The band of the O-H stretch of weakly hydrogen-bonded OH bonded to Si (the lower in wavenumber of 2 such; one mode per cell) at the reacting site after the step O-SiMe3* + [AlMe2(OiPr)]2 → O-Al2Me3(OiPr)2* + SiMe4 (earlier: SiMe3(NMe2) binds at O-H and loses NMe2 as HNMe2) on alpha-cristobalite SiO₂ (101) surface carrying 4.9 × 10¹⁴ single silanols/cm² (1.6 nm² cell) was studied in r2SCAN+rVV10 (remark: not checked against measurements; the product may have lower forms), where its absolute IR intensity A per cell (E-field perpendicular to the surface) equals 73 km/mol.
Within PBEsol, the band of the bend of OH bonded to Hf and Mo (the higher in wavenumber of 2 such; one mode per cell) at the reacting site after the step O-MoF5* + H2O → O-MoF4(OH)* + HF (earlier: MoF6 binds at O-H and loses F as HF) on hydroxylated (1̄11)-oriented monoclinic HfO₂ surface with 2.3 × 10¹⁴ terminal and 2.3 × 10¹⁴ bridging OH per cm² (1.3 nm² cell) (remark: not checked against measurements; other bonds also changed, which the equation doesn't show; the product may have lower forms; rough, from few k-points) is found to have a total in-plane IR intensity per cell (both components added) of 81 km/mol.
Within PBEsol, the band of the O-H stretch of hydrogen-bonded OH bonded to Ga and In (one mode per cell) at the reacting site before the step O-H* + O-AlMe2* → (O)2AlMe* + CH4 (earlier: AlMe3 monomer binds at O-H and loses Me as CH4) on amorphous InGaZnO₄ slab bearing 6.9 OH per square nanometer of surface (1.2 nm² cell) (remark: not checked against measurements; one small patch, and a learned potential made the glass; rough, from few k-points) is found to have a total in-plane IR intensity per cell (both components added) of 2200 km/mol.
The band of the twist of CH2 bonded to C and N (mixed with the wag of CH2 bonded to C and N; 3 modes per cell) at the reacting site after the step N-H* + Hf(NEtMe)4 → N-Hf(NEtMe)3* + HNEtMe on Si(100)-(2×1), with one NH2 and one H on each dimer, and every NH2 on the same side of the row (1.2 nm² cell) was studied in PBEsol (remark: not checked against measurements; the product may have lower forms), where its absolute IR intensity A per cell (E-field perpendicular to the surface) equals 4.2 km/mol.
The band of the Si-N stretch of NH2 bonded to Si (mixed with the motion of the slab's own bonds; 5 modes per cell) at the reacting site before the step Mo(CO)6 → Mo(CO)5* + CO on β-Si₃N₄(0001) surface terminated with 6.0 NH₂ and 6.0 NH per nm² (1.5 nm² cell) was studied in PBEsol (remark: not checked against measurements; rough, from few k-points), where its total in-plane IR intensity per cell (both components added) equals 500 km/mol.
Within PBEsol, the band of the Al-O stretch of OH bonded to two Al and Hf (mixed with the Al-O stretch of OH bonded to two Al; one mode per cell) at the reacting site after the step O-H* + O-Hf(OH)3* → (O)2Hf(OH)2* + H2O (earlier: HfCl4 binds at O-H and loses Cl as HCl, then H2O replaces the grafted group's Cl with OH, releasing HCl (three times)) on hydroxylated alpha-Al₂O₃ (0001) carrying 15.3 × 10¹⁴ bridging OH/cm² (1.4 nm² cell) (remark: not checked against measurements; the product may have lower forms; less sure, as it couples to atoms that were held) is found to have an absolute IR intensity A per cell (E-field perpendicular to the surface) of 15 km/mol.
Within PBEsol, the band of the symmetric stretch of H bonded to B and Mo (mixed with the antisymmetric Mo-B stretch of B bonded to four Mo; antisymmetric stretch of H bonded to B and Mo; the 3rd highest in wavenumber of 3 such; one mode per cell) at the reacting site after the step BH3 → BH2* + H* on pristine Mo(110) slab (1.1 nm² cell) (remark: not checked against measurements; the product may have lower forms) is found to have an absolute IR intensity A per cell (E-field perpendicular to the surface) of 0.0 km/mol.
The band of the symmetric Ru-C stretch of CH2 bonded to three Ru (one mode per cell) at the reacting site after the step Me* → CH2* + H* (earlier: Me is adsorbed alone) on bare Ru(0001) (1.0 nm² cell) was studied in r2SCAN+rVV10 (remark: not checked against measurements; the product may have lower forms), where its absolute IR intensity A per cell (E-field perpendicular to the surface) equals 0.0 km/mol.